Computed values

Within DFT-HSE06, Fr₂NaScI₆ (Fm3̄m) is found to have a calculated band gap of 3.38 eV.